First-principles data

| Formula | Symmetry | System | Functional | Remark | Result |
|---|---|---|---|---|---|
| GeTe | Pnma | holes | HSE06+SOC | - | thermopower at 600 K for a doping level of 1e+18 cm⁻³ 364 μV K⁻¹; thermopower at 600 K for a doping level of 1e+19 cm⁻³ 319 μV K⁻¹; thermopower at 600 K for a doping level of 1e+20 cm⁻³ 148 μV K⁻¹; thermopower at 600 K for a doping level of 1e+21 cm⁻³ 53 μV K⁻¹ |
| Ca4GeSi | R-3m | p-type carriers | r²SCAN+SOC | The undoped crystal's own electrons and holes change the coefficient by 10 μV/K or more up to 10¹⁹ per cm³ at 600 K and up to 10²⁰ at 900 K, and the second set's often at heavier doping and lower temperature too. Those values, of which some even have their sign reversed, hang on the gap, and on giving electrons and holes the same relaxation time. r2SCAN usually makes a gap too narrow. HSE06 gives these bands a gap of 0.99 eV | thermopower at 600 K for a doping level of 1e+18 cm⁻³ 264 μV K⁻¹; thermopower at 600 K for a doping level of 1e+19 cm⁻³ 670 μV K⁻¹; thermopower at 600 K for a doping level of 1e+20 cm⁻³ 482 μV K⁻¹; thermopower at 600 K for a doping level of 1e+21 cm⁻³ 285 μV K⁻¹ |
| Al4SbAs3 | P-43m | electrons | HSE06+SOC | - | thermopower at 600 K for a doping level of 1e+18 cm⁻³ -388 μV K⁻¹; thermopower at 600 K for a doping level of 1e+19 cm⁻³ -201 μV K⁻¹; thermopower at 600 K for a doping level of 1e+20 cm⁻³ -70 μV K⁻¹ |
| BiF6In | R-3 | mobile electrons | HSE06+SOC | - | thermopower at 600 K for a doping level of 1e+18 cm⁻³ -720 μV K⁻¹; thermopower at 600 K for a doping level of 1e+19 cm⁻³ -521 μV K⁻¹; thermopower at 600 K for a doping level of 1e+20 cm⁻³ -325 μV K⁻¹; thermopower at 600 K for a doping level of 1e+21 cm⁻³ -141 μV K⁻¹ |
| S3Sr2Zn | Pnma | p-type carriers | HSE06+SOC | - | thermopower at 600 K for a doping level of 1e+18 cm⁻³ 663 μV K⁻¹; thermopower at 600 K for a doping level of 1e+19 cm⁻³ 466 μV K⁻¹; thermopower at 600 K for a doping level of 1e+20 cm⁻³ 272 μV K⁻¹; thermopower at 600 K for a doping level of 1e+21 cm⁻³ 97 μV K⁻¹ |
| CMgN2 | R-3m | mobile electrons | r²SCAN+SOC | - | thermopower at 600 K for a doping level of 1e+18 cm⁻³ -687 μV K⁻¹; thermopower at 600 K for a doping level of 1e+19 cm⁻³ -489 μV K⁻¹; thermopower at 600 K for a doping level of 1e+20 cm⁻³ -293 μV K⁻¹; thermopower at 600 K for a doping level of 1e+21 cm⁻³ -119 μV K⁻¹ |
| O5Sr2Zn3 | Immm | mobile electrons | HSE06+SOC | - | thermopower at 600 K for a doping level of 1e+18 cm⁻³ -446 μV K⁻¹; thermopower at 600 K for a doping level of 1e+19 cm⁻³ -253 μV K⁻¹; thermopower at 600 K for a doping level of 1e+20 cm⁻³ -94 μV K⁻¹ |
| GeN5NbY2 | Cmc21 | p-type carriers | HSE06+SOC | - | thermopower at 600 K for a doping level of 1e+18 cm⁻³ 582 μV K⁻¹; thermopower at 600 K for a doping level of 1e+19 cm⁻³ 386 μV K⁻¹; thermopower at 600 K for a doping level of 1e+20 cm⁻³ 204 μV K⁻¹; thermopower at 600 K for a doping level of 1e+21 cm⁻³ 84 μV K⁻¹ |
| O9Sr4V2 | P-3c1 | p-type carriers | HSE06+SOC | The holes are so heavy that they may hop rather than move in bands, which the calculation assumes | thermopower at 600 K for a doping level of 1e+18 cm⁻³ 863 μV K⁻¹; thermopower at 600 K for a doping level of 1e+19 cm⁻³ 664 μV K⁻¹; thermopower at 600 K for a doping level of 1e+20 cm⁻³ 466 μV K⁻¹; thermopower at 600 K for a doping level of 1e+21 cm⁻³ 264 μV K⁻¹ |
| Ba2N3Ta | C2/c | mobile electrons | r²SCAN+SOC | - | thermopower at 600 K for a doping level of 1e+18 cm⁻³ -605 μV K⁻¹; thermopower at 600 K for a doping level of 1e+19 cm⁻³ -407 μV K⁻¹; thermopower at 600 K for a doping level of 1e+20 cm⁻³ -216 μV K⁻¹; thermopower at 600 K for a doping level of 1e+21 cm⁻³ -81 μV K⁻¹ |
| O3Rb2Sn2 | R-3m | mobile electrons | r²SCAN+SOC | - | thermopower at 600 K for a doping level of 1e+18 cm⁻³ -492 μV K⁻¹; thermopower at 600 K for a doping level of 1e+19 cm⁻³ -301 μV K⁻¹; thermopower at 600 K for a doping level of 1e+20 cm⁻³ -151 μV K⁻¹; thermopower at 600 K for a doping level of 1e+21 cm⁻³ -56 μV K⁻¹ |
| PbC10N2H8Br2 | C2/m | p-type carriers | r²SCAN+SOC | - | thermopower at 600 K for a doping level of 1e+18 cm⁻³ 738 μV K⁻¹; thermopower at 600 K for a doping level of 1e+19 cm⁻³ 540 μV K⁻¹; thermopower at 600 K for a doping level of 1e+20 cm⁻³ 341 μV K⁻¹; thermopower at 600 K for a doping level of 1e+21 cm⁻³ 139 μV K⁻¹ |